When an O atom (bonded to 1 In and 3 Zn; 3.14 Å from the defect) at interstitial H (charge -1; as a hydroxyl; nearest metals Zn at 2.5 Å, Zn at 2.5 Å, Ga at 2.7 Å, In at 2.9 Å and Ga at 3.0 Å) in amorphous-phase InGaZnO₄ is calculated with DFT (r2SCAN) (remark: such values missed their lab check; a learned potential made the glass; it may ionize in a larger cell; metals trap two of the electrons, and in HSE06 such forms are almost never as stable as charge +1), the NQCC C_Q for ¹⁷O is 2.55 MHz and the quadrupolar asymmetry parameter ηQ is 0.64.